Computed values

Crystal, Symmetry, Theory, Remark, Energy relative to the composition-weighted average of AuIn2 and CuIn2 in their I4/mcm forms [meV per atom]
tetragonal In8AuCu3, P422, r2SCAN+SOC, doubtful: it includes the strain energy of another functional's geometry, -5.854